DFT results

Ni2CuAl (space group Pmm2) | RPBE | density of electronic states g(E) within roughly 0.4 eV on either side of the Fermi level: 0.628 states/eV per atom
monoclinic ordered TiSi0.75Ge0.25 (space group #10), Ti(Si)^× defect (site 2 of 3), supercell size: 32 atoms, reference: pure elements | PET-OMAD-S (machine-learned potential) | formation enthalpy: 0.47 eV
trigonal ordered In0.5Al0.5As (space group #164), Sn(As) defect, doped with 25% tin | r²SCAN | length of lattice vector a: 3.851 angstrom | lattice parameter c: 6.946 angstrom | avg. dopant–NN distance (6 neighbors): 3.117 angstrom | ΔV/V (per-atom volumes): 7.696 %
monoclinic Ta2W2Se7Te (space group #8) | PBE+D3(BJ) | mean Ta–neighbor distance (6 nearest neighbors): 2.598 angstrom
B2 NiMn (space group Pm-3m), (110) surface, 8.1 Å film | PBE (remark: doubtful: it includes the strain energy of another functional's geometry) | surface formation energy: 1.72 J/m2
monoclinic ordered Sc0.8Al0.2N (space group #12), V(Sc)^× defect (site 1 of 2), supercell size: 30 atoms, reference: pure elements | PBEsol (remark: doubtful: it includes the strain energy of another functional's geometry) | formation enthalpy: 9.44 eV
ScGaAl2SiO8 (space group Cm) | PBE | directionally averaged hole effective mass (harmonic mean): 3.951 mₑ
orthorhombic ordered GeTe0.5Se0.5 (space group #26), ultrathin sheet, 4L | vdW-DF-cx (remark: doubtful) | CBM depth below vacuum: 3.71 eV
monoclinic SnSSe (space group #6), ultrathin sheet, 1-layer | PBE+D3 | directionally averaged hole effective mass (harmonic mean): 0.363 mₑ
rhombohedral NaLi3Nb4O12 (space group #146) | SevenNet-l3i5 (machine-learned potential) | transverse acoustic velocity vT in polycrystalline form: 2.939 km/s | Debye temperature (elastic): 433.7 K
Ge2Sb4SeTe7 (space group P1) | PBE0 | calculated largest energy gap near the Fermi level: 1.091 eV | calculated occupied-unoccupied gap: 1.091 eV
hexagonal MoTe2, ultrathin sheet, 1-layer | LDA | directionally averaged hole effective mass (harmonic mean): 0.668 mₑ
rhombohedral NaLiTaNbO6 (space group #146) | PBEsol | static εr: 47.9
(101)-oriented CuAl2-type CrSb2 surface, 6.5 Å thick | PBE | density of electronic states g(E) within roughly 0.2 eV on either side of the Fermi level: 0.763 states/eV per atom | spin polarization around the Fermi energy: 23.29 % | maximum local spin moment: 3.051 Bohr magnetons
cubic CsKB6H6 (space group #216) | PBEsol | calculated electronic band gap: 4.52 eV
trigonal NiS (space group #164), N(i)^× defect, Ni-rich limit, 36-atom supercell | PBE | formation enthalpy: 2.35 eV
In6SbAs2P3 (space group P31m), Pb substituting for In (next to 1 As and 3 P), 5.56% Pb | HSE06 (remark: doubtful: the step to a band edge, which was taken from another method's bands, may not hold here) | calculated occupied-unoccupied gap: 0.000 eV
MgZnSe2 (space group R3m), (11-20) surface, 8.3 Å film | PBE+D3 (remark: doubtful: it includes the strain energy of another functional's geometry) | surface formation energy: 0.55 J/m2
monoclinic ZrSnSe4 (space group #10) | PBE+D3(BJ) | V/N: 25.2 A^3/atom
orthorhombic SnPtS4 (space group #74) | LDA | directionally averaged hole effective mass (harmonic mean): 0.623 mₑ
GeSi2N4 (space group P21/m), (010) surface, 7.4 Å film | PBE0@PBE | ionization potential (IP): 7.10 eV
HfZr3O8 (space group Amm2), neutral O vacancy (site 4 of 6), 24-atom cell, from the pure elements | PBEsol | formation enthalpy: 6.02 eV
HfSiC2 (space group R3m), neutral C vacancy (next to 3 Hf and 1 Si), 28-atom cell, from the pure elements | PBE | formation enthalpy: 1.13 eV
(111)-oriented L12 Au3Li surface, 4.6 Å thick | PBEsol | surface formation energy: 0.93 J/m2